Calculated properties

Compound  Symmetry  System  Theory  Remark  Result  experimental value
Sc3Ni2Zn  P4/mmm  -1.2% biaxial strain in the (100) plane  HSE06  -  volume per atom 16.5 Å³/atom  -
Mg₂CdZnO₄  P4̄m2  +0.5% uniaxial strain along [001]  optPBE-vdW  -  computed band gap 1.41 eV  -
HgZn₃SeTe₃  R3m  at 1 GPa  HSE06  -  volume per atom 28.4 Å³/atom  -
CsMgSb  P4/nmm  -  HSE06  -  effective mass of electrons 0.28 mₑ  -
TaW₃  Immm  -  rev-vdW-DF2  -  N(E) within ~0.2 eV of E_F 0.375 states/eV per atom; Fermi velocity averaged over the Fermi surface 7.764 10⁵ m/s  -
BaPdSbO₆  P312  -  HSE06  -  N(E) within ~0.2 eV of E_F 0.485 states/eV per atom  -
CaPdGa₂Ge  I4mm  -  HSE03  -  stiffness matrix element C33 152.3 GPa; stiffness matrix element C44 36.41 GPa; polycrystalline Poisson's ratio ν (Hill average) 0.299; isotropic aggregate V_P 4.545 km s⁻¹; isotropic aggregate V_S 2.431 km s⁻¹; Debye temperature from elastic constants 301.7 K  -
half-Heusler ScPdSb  -  +1% biaxial strain in the (001) plane  LDA  -  volume per atom 20.3 Å³/atom  -
PtCu₂Al₂  Cm  -  r2SCAN  -  D_calc 9.390 g/cm3; nearest-neighbor distance averaged over all atoms 2.548 Å; cell length a 8.463 Å; unit-cell parameter b 3.639 Å; unit-cell edge length c 6.005 Å; cell angle beta (conventional cell) 134.0 deg  -
HfTiCN  I41md  -  PET-MAD-S 1.6 (machine-learned potential)  -  G_VRH 168.1 GPa; Young's modulus (Voigt–Reuss–Hill average) 405.1 GPa; stiffness matrix element C11 526.6 GPa; stiffness matrix element C12 85.92 GPa; stiffness matrix element C13 81.73 GPa; stiffness matrix element C33 507.6 GPa  -
KAuC₂  P4₂/mmc  -  r2SCAN  -  cell length a 5.151 Å; unit-cell edge length c 7.439 Å; D_calc 4.376 g/cm3; nearest-neighbor distance averaged over all atoms 1.917 Å; average distance from K to its 8 nearest neighbors 3.236 Å  -
β-AgAlO₂  -  -2.4% biaxial strain in the (001) plane  HSE06  -  computed band gap 2.46 eV  unstrained AgAlO2 (orthorhombic β, Pna21): band gap = 2.95 eV
Al₂Cu  Pmmm  -  PBEsol  -  N(E) within ~0.2 eV of E_F 0.306 states/eV per atom; intraband plasma frequency ω_p (isotropic average) 8.668 eV; directionally averaged resistivity–mean free path product 8.013 10⁻¹⁶ Ω m²  -
ZrTi₂B₆  R3̄m  on the lattice of Ti2GaB6  r2SCAN  -  N(E) within ~0.2 eV of E_F 0.126 states/eV per atom  -
CsLaO2  R3m  -  r2SCAN  doubtful  hole effective mass m_h* harmonically averaged over directions 2.982 mₑ  -
Rb2PbCl6  Fm-3m  -  HISS  -  computed band gap 2.92 eV  -
Ga₃B₂P₅  Imm2  -  BLYP  doubtful: it includes the strain energy of another functional's geometry  formation energy per atom -0.24 eV atom⁻¹  -
SrZnInGa₂  C2  -  HSE06  -  volume per atom 22.7 Å³/atom  -
HfSnO₄  Cmmm  -  LDA (VWN)  -  computed minimum vertical band gap 2.259 eV  -
Ru₃AgCu₂  P4/mmm  -  PBEsol  -  N(E) within ~0.2 eV of E_F 1.415 states/eV per atom; G_VRH 60.78 GPa; Young's modulus (Voigt–Reuss–Hill average) 167.3 GPa; stiffness matrix element C11 302.1 GPa; stiffness matrix element C12 243.5 GPa; stiffness matrix element C13 179.6 GPa  -
BaIr₂Ni  R3m  -  MACE-MPA-0 (machine-learned potential)  -  volume per atom 22.8 Å³/atom  -
Mg₆TiO₈  Fm3̄m  -0.75% uniaxial strain along [001]  rigid-ion Morse (force field)  -  energy difference ΔE with respect to the unstrained lattice 0.320 meV per atom; σ_uniaxial (tensile > 0) -1.336 GPa  -
In₂SnTe  I4̄2d  -  PBEsol  without LO-TO splitting  ω_max(Γ) 192 1/cm  -
TiCoNiAl  F4̄3m  -  PET-OMat-S (machine-learned potential)  -  G_VRH 59.42 GPa; Young's modulus (Voigt–Reuss–Hill average) 159.1 GPa; stiffness matrix element C11 199.9 GPa; stiffness matrix element C12 147.2 GPa; stiffness matrix element C44 101.5 GPa; polycrystalline Poisson's ratio ν (Hill average) 0.339  -
Sr3TiAl2O9  P-3m1  +0.5% biaxial strain in the (0001) plane  HSE06  -  N(E) within ~0.4 eV of E_F 0.401 states/eV per atom; energy difference ΔE with respect to the unstrained lattice 0.630 meV per atom; mean in-plane normal stress in the tension-positive convention 1.725 GPa  -
NiCuSn₄  P4/mmm  +3.6% shear strain between [110] and [001]  LDA  doubtful  energy difference ΔE with respect to the unstrained lattice 2.112 meV per atom  -
La₃O₄Br  P4/mmm  -  SG4  -  G_VRH 20.73 GPa; Young's modulus (Voigt–Reuss–Hill average) 55.28 GPa; stiffness matrix element C11 147.9 GPa; stiffness matrix element C12 49.84 GPa; stiffness matrix element C13 21.14 GPa  -
Pt₃NbSe₂Te₆  P3m1  -  r2SCAN+rVV10  -  N(E) within ~0.4 eV of E_F 0.541 states/eV per atom  -
Si₂SnGe  Cc  +2% uniaxial strain along [001], other dimensions held  HSE06  -  lowest q = 0 optical phonon frequency ν_opt (minus sign if imaginary) 81.59 1/cm  -
MgZn3S2Se2  Pm  -  r2SCAN+rVV10  -  volume per atom 21.7 Å³/atom  -
La₂Rh₄CoNiB₂  I4/mmm  -  rev-vdW-DF2  -  N(E) within ~0.2 eV of E_F 0.396 states/eV per atom; degree of spin polarisation around E_F -41.07 %; max. atomic spin moment m_s 0.483 μB  -
SrCaGe2Se4  P2/m  +2.4% biaxial strain in the (001) plane, other dimensions held  r2SCAN+rVV10  -  energy difference ΔE with respect to the unstrained lattice 10.76 meV per atom; mean in-plane normal stress in the tension-positive convention 2.699 GPa  -